Computed values

Na3Bi3US8 (R-3m)
functional: r²SCAN+rVV10
electrons per atom (filled shells, Bi 6s): 2.0
band centre from the valence band top (filled shells, Bi 6s): -10.62 eV
electrons per atom (filled shells, Bi 6p): 2.1
electrons per atom (filled shells, U 6d): 2.4
electrons per atom (filled shells, U 5f): 2.9
band centre from the valence band top (filled shells, U 5f): -0.74 eV

ZnPdBr6 (C2/m)
functional: r²SCAN+rVV10
electrons per atom (filled shells, Zn 3d): 10
band centre from the valence band top (filled shells, Zn 3d): -5.75 eV
electrons per atom (filled shells, Pd 4d): 8.5
band centre from the valence band top (filled shells, Pd 4d): -3.58 eV
electrons per atom (filled shells, Br 4p): 5.3
band centre from the valence band top (filled shells, Br 4p): -1.81 eV

Pt3Au7 (C2/m)
functional: r2SCAN
electrons per atom (filled shells, Pt 5d): 9.2
band centre from the Fermi level (filled shells, Pt 5d): -2.32 eV
electrons per atom (filled shells, Au 5d): 9.7
band centre from the Fermi level (filled shells, Au 5d): -4.11 eV

C3H5N7O7 (Pc)
functional: r²SCAN+rVV10
electrons per atom (filled shells, C 2p): 2.4
band centre from the valence band top (filled shells, C 2p): -5.04 eV
electrons per atom (filled shells, H 1s): 0.5
band centre from the valence band top (filled shells, H 1s): -7.43 eV
electrons per atom (filled shells, O 2p): 4.4
band centre from the valence band top (filled shells, O 2p): -3.19 eV

La2Ge2Se (R-3m)
functional: r²SCAN+rVV10
electrons per atom (filled shells, Se 4p): 4.5
band centre from the Fermi level (filled shells, Se 4p): -4.16 eV

LuMn4Al8 (I4/mmm)
functional: r2SCAN
electrons per atom (filled shells, Lu 5d): 2.4
band centre from the Fermi level (filled shells, Lu 5d): -2.60 eV
electrons per atom (filled shells, Lu 4f): 14
band centre from the Fermi level (filled shells, Lu 4f): -4.86 eV
electrons per atom (filled shells, Mn 3d): 5.9
band centre from the Fermi level (filled shells, Mn 3d): -2.37 eV

Na3Sc(BO3)2 (P21/c)
functional: r2SCAN
electrons per atom (filled shells, Sc 3d): 1.2
band centre from the valence band top (filled shells, Sc 3d): -3.49 eV
electrons per atom (filled shells, B 2p): 1.1
band centre from the valence band top (filled shells, B 2p): -4.49 eV
electrons per atom (filled shells, O 2p): 5.0
band centre from the valence band top (filled shells, O 2p): -2.78 eV

Zr3Ru4Sb (R-3m)
functional: r2SCAN
electrons per atom (filled shells, Sb 5p): 3.3
band centre from the Fermi level (filled shells, Sb 5p): -5.28 eV